Computed values

| Crystal | Symmetry | Method | Remark | Net magnetic moment [μB per atom] | experiment |
|---|---|---|---|---|---|
| MnGeO₄ | Pnma | r2SCAN+rVV10 | - | 0.0 | - |
| CsRh4Zn2As2 | P4/mmm | r2SCAN+rVV10 | - | 0.0 | - |
| CuHgSiPS₂ | P2₁ | hybrid DFT (HSE06) | - | 0.0 | - |
| KTlBa5Nb8O26 | P4/mmm | DFT (r2SCAN) | - | 0.0 | - |
| FePd | C2/m | DFT (r2SCAN) | - | 1.7 | FePd (disordered fcc, Fm-3m): saturation moment per atom = 1.5 μB (298 K, atomically disordered) |
| Sc₂₄Mg₈B₃₂F₃ | P3m1 | DFT (r2SCAN) | the magnetic order is undecided | 0.0 | - |
| SrCa₃ | Pm3̄m | DFT-PBEsol | - | 0.0 | - |
| KInGe4Se6S4 | C2 | r2SCAN+rVV10 | - | 0.0 | - |
| Mn₂Ni₃Bi₄ | P4₂/m | DFT (r2SCAN) | - | 0.9 | - |
| CeSbSe | P4/nmm | DFT (r2SCAN) | the magnetic order is undecided | 0.3 | - |
| CaSb₂Br₂ | R3̄m | vdW-DF3-opt2 | - | 0.0 | - |
| K16BiV15O48 | Pm | DFT (r2SCAN) | - | 0.0 | - |